Formula & Space group & System & Method & Calculated band gap [eV] \\
\hline
MgMoN2 & P63/mmc & -1% uniaxial strain along [0001] & GGA-PBEsol & 0.63 \\
tetragonal CaHf$_2$Pt$_2$ & I4/mmm & - & MS-B86bl & 0.00 \\
tetragonal PbCaF$_4$ & P4/mmm & - & HSE12 & 6.21 \\
trigonal CsCaLaCl$_6$ & P312 & - & WC & 4.77 \\
orthorhombic BaCuSb & Cmcm & - & r²SCAN & 0.00 \\
triclinic Pb$_2$Hg$_4$Se$_3$S$_3$ & P1 & +3% (001) biaxial strain, out-of-plane dimension fixed & evGW0@r²SCAN & 2.05 \\
tetragonal ordered Mg$_{0.6}$Cd$_{0.4}$Se & I$\bar{4}$m2 & same cell size and shape as Mg$_3$Hg$_2$Se$_5$ & HLE17 & 2.41 \\
monoclinic Pt$_5$Ga & P2/m & - & HSE06 & 0.00 \\